First-principles data

Formula & Symmetry & Case & Theory & Eg (PBEsol-1/2 on S 3p, Se 4p) [eV] \\
\hline
trigonal Ga17Ca18SbSe18S27 & P3m1 & shells: S 3p Se 4p & PBEsol-1/2 on S 3p and Se 4p & 1.38 \\